DFT results

Compound; Space group; Case; Method; Remark; Hole eff. mass (directional harmonic avg.) [m_0]
MgZnO2 (magnesium zinc oxide); R3m; at 8 GPa; PBE; -; 0.785
Ti2N2O; Cmc21; -1% uniaxial strain along [100]; PBEsol; doubtful; 1.803